DFT results

Li8Te3O [Pm-3m] by MACE-MPA-0 (machine-learned potential) => lowest optical phonon at the zone centre (negative if imaginary) -149.9 cm⁻¹